First-principles data

Formula; Symmetry; Case; Functional; Result
Ag3Cu (11-20); R-3m; 12.7 Å slab; vdW-DF3-opt2; density of states N(E) averaged over approximately E_F ± 0.2 eV 0.312 states/eV per atom
Mn3Cu4Ge2; P-62m; -; r2SCAN+rVV10; total magnetic moment per atom 1.19 μ_B/atom